- monoclinic Pd3Co4Ru in Cm, No. 8: HSE06 hybrid DFT calculated E_gap 0.00 eV